{"compound": "intermetallic NbV₈Mo", "space_group": "C2/m, no. 12", "method": "r2SCAN", "mean bond length between the Nb site and its 8 nearest neighbours [Å]": 2.666}
{"compound": "intermetallic NbW₅", "space_group": "C2/m, no. 12", "method": "r2SCAN", "mean bond length between the Nb site and its 8 nearest neighbours [Å]": 2.776}
{"compound": "NbTa2W5", "space_group": "Pm", "method": "r2SCAN", "mean bond length between the Nb site and its 8 nearest neighbours [Å]": 2.784}